Compound & System & Method & Remark & Result \\
\hline
adsorbate-free Si(001)-(2×1) with one Ge atom immediately below the reaction site & reaction PH3(g) → PH2* + H* (dissociative adsorption) at the two atoms of one dimer (bare Si and bare Si), 2.36 nm² surface cell & RPBE//r²SCAN+rVV10 & not checked against measurements & ΔE$_{ads}$ before reaction (negative if bound) -0.72 eV; product energy referenced to the separated reactants -1.75 eV \\
splitting of chemisorbed NH$_{3}$ into adsorbed NH$_{2}$ and a hydrogen adatom on Si-terminated CoSi$_{2}$(111) & - & harmonic transition-state theory on r²SCAN+rVV10//rev-vdW-DF2 & the same calculation in rev-vdW-DF2 missed its lab check on barriers; a stray imaginary mode, so a lower structure may lie near & log10(k$_{f}$/s⁻¹) at 200 °C 4.7; log10(k$_{f}$/s⁻¹) at 300 °C 6.2; log10(k$_{f}$/s⁻¹) at 400 °C 7.3; log10 of the backward rate constant in site⁻¹ s⁻¹ at 300 °C and unit coverages 1.9; log10 of the reaction probability per incident gas molecule at 300 °C -0.7 \\